Q: What does r²SCAN give for UCoGa5 (P4/mmm, #123) (+3% strain along [001], no Poisson relaxation) (remark: without LO-TO splitting)?
A: The highest zone-center phonon is 249 cm⁻¹.